DFT results

Crystal & Symmetry & Functional & Result \\
\hline
Y2GeWO8 & I-4, tetragonal & r²SCAN+SOC & VB spin splitting 9 meV; CB spin splitting 0.00 meV; CB spin-splitting coefficient α 0.06 eV Å \\
C18H16Cl2N2O2 & P-1, triclinic & r²SCAN+SOC & VB spin splitting 0.00 meV; valence-band spin-splitting strength αv 0.00 eV Å; CB spin splitting 0.00 meV; CB spin-splitting coefficient α 0.00 eV Å \\
CdBeSe2 & Pmn2_1, orthorhombic & r²SCAN+SOC & VB spin splitting 7 meV; valence-band spin-splitting strength αv 0.39 eV Å; CB spin splitting 0.00 meV; CB spin-splitting coefficient α 0.06 eV Å \\
In5P3S3 & Pmm2, orthorhombic & r²SCAN+SOC & VB spin splitting 0.00 meV; CB spin splitting 0.00 meV \\